Task: estimate the r2SCAN result for tetragonal InGeNbO6 (#102) (at 300 K).
Answer: cubic anharmonic force as a percentage of the harmonic force at classical thermal displacements 13, percent of heat-carrying phonon scattering due to four-phonon processes 4 and percentage contribution of tunneling to thermal conductivity 6

Task: estimate the HSE06 with spin–orbit coupling result for conduction electrons in monoclinic SrVO2(PO4) (#14) (remark: The electrons are so heavy that they may hop rather than move in bands, which the calculation assumes).
Answer: S (900 K, doping 1e+18 cm⁻³) -805 μV K⁻¹, S (900 K, doping 1e+19 cm⁻³) -606 μV K⁻¹, S (900 K, doping 1e+20 cm⁻³) -408 μV K⁻¹ and S (900 K, doping 1e+21 cm⁻³) -208 μV K⁻¹

Task: estimate the r2SCAN+rVV10 result for trigonal Mo2TeS3 (#156).
Answer: shortest Mo–S bond length 2.40 Å and shortest Mo–Te bond length 2.70 Å

Q: What does r2SCAN with spin–orbit coupling give for conduction electrons in trigonal MgAl2Si2 (#164) (remark: The undoped crystal's own electrons and holes change the coefficient by 10 μV/K or more up to 10²⁰ per cm³ at 300 K, up to 10²¹ at 600 K and up to 10²¹ at 900 K, and the second set's often at heavier doping and lower temperature too. Those values hang on the overlap, and on giving electrons and holes the same relaxation time. r2SCAN can close a real gap. HSE06 gives these bands no gap)?
A: The S (600 K, doping 1e+18 cm⁻³) is -29 μV K⁻¹, the S (600 K, doping 1e+19 cm⁻³) is -29 μV K⁻¹, the S (600 K, doping 1e+20 cm⁻³) is -33 μV K⁻¹ and the S (600 K, doping 1e+21 cm⁻³) is -52 μV K⁻¹.

Task: estimate the r2SCAN+rVV10 result for orthorhombic GeO (#29).
Answer: average on-site force constant of Ge 206 N/m and average on-site force constant of O 184 N/m

Task: estimate the r2SCAN result for monoclinic NiP2 (#15).
Answer: high-frequency dielectric constant ε_∞ 21.8, ionic dielectric constant 2.21, refractive index 4.67, Δn 1.001, electronic zero-frequency reflectivity R(0) 0.419 and electronic polarizability 9.20 Å³ per formula unit

Task: estimate the PBEsol with spin–orbit coupling result for CaBi (P63/mmc).
Answer: ħω_p 4.3 eV, r.m.s. band velocity at the Fermi level 0.96 ×10⁶ m/s, Allen–Dynes logarithmically averaged phonon energy 11 meV, ħω̄_2 13 meV, λ⟨(ħω)²⟩ 42 meV² and phonon energy ħω where cumulative λ(ω) reaches λ/2 9.7 meV

Task: estimate the r2SCAN result for tetragonal RuIn3 (#136) (at 600 K).
Answer: median free path of the heat carriers 22 nm, median phonon group velocity (heat-carrying modes) 2.1 km/s and median relaxation time τ of the heat carriers 11 ps

Q: What does HSE06 with spin–orbit coupling give for conduction electrons in monoclinic SiSeS (#14)?
A: The largest ratio of power factor to scattering time at 300 K is 23 ×10¹⁰ W/(m K² s), the largest ratio of power factor to scattering time at 600 K is 48 ×10¹⁰ W/(m K² s) and the largest ratio of power factor to scattering time at 900 K is 70 ×10¹⁰ W/(m K² s).

Q: What does r2SCAN+rVV10 give for monoclinic Ba2ZnAsN (#11)?
A: The phonon cutoff frequency is 604 cm^-1, the highest zone-center longitudinal optical phonon frequency is 604 cm^-1, the average phonon frequency is 162 cm^-1, the T_D derived from the average phonon frequency is 311 K, the largest phonon DOS gap is 199 cm^-1 and the zero-point energy is 30.1 meV/atom.

Q: What does HSE06 with spin–orbit coupling give for conduction electrons in orthorhombic La2ZrS5 (#62)?
A: The S (600 K, doping 1e+18 cm⁻³) is -536 μV K⁻¹, the S (600 K, doping 1e+19 cm⁻³) is -340 μV K⁻¹, the S (600 K, doping 1e+20 cm⁻³) is -160 μV K⁻¹ and the S (600 K, doping 1e+21 cm⁻³) is -44 μV K⁻¹.

Task: estimate the r2SCAN result for Hf2NiIr5 (Pbam).
Answer: shortest Hf–Ir bond length 2.73 Å, shortest Ni–Ir bond length 2.74 Å and closest Ir–Ir contact distance 2.76 Å

Task: estimate the r2SCAN+rVV10 and r2SCAN result for monoclinic SiTe (#5).
Answer: largest longitudinal piezoelectric stress constant 0.54 C/m², hydrostatic d coefficient magnitude 12.8 pC/N, largest squared electromechanical coupling coefficient for thickness vibration 4.6 % and maximum effective transverse piezoelectric coefficient e_31,f 0.77 C/m²

Task: estimate the r2SCAN with spin–orbit coupling result for holes in La3Ga4Cl (I4/mcm) (remark: The undoped crystal's own electrons and holes change the coefficient by 10 μV/K or more up to 10²¹ per cm³ at 300 K, up to 10²¹ at 600 K and up to 10²¹ at 900 K, and the second set's often at heavier doping and lower temperature too. Those values, of which some even have their sign reversed, hang on the overlap, and on giving electrons and holes the same relaxation time. r2SCAN can close a real gap. HSE06 gives these bands no gap).
Answer: S (900 K, doping 1e+18 cm⁻³) 3 μV K⁻¹, S (900 K, doping 1e+19 cm⁻³) 3 μV K⁻¹, S (900 K, doping 1e+20 cm⁻³) 2 μV K⁻¹ and S (900 K, doping 1e+21 cm⁻³) 0 μV K⁻¹

Task: estimate the r2SCAN+U result for Sr2CoSi2O7 (P-421m).
Answer: V/N 14 Å^3/atom

Task: estimate the r2SCAN and PBEsol+U result for briartite (Cu2FeGeS4).
Answer: high-frequency dielectric constant ε_∞ 10.3, ionic dielectric constant 1.43, refractive index 3.20, Δn 0.117, electronic zero-frequency reflectivity R(0) 0.275 and electronic polarizability 26.6 Å³ per formula unit